First-principles data

formula	symmetry	theory	ΔEf [eV atom⁻¹]
In3O	No. 164	DFT (r2SCAN)	-0.73
Li2CaTe2	No. 164	r²SCANh	-1.53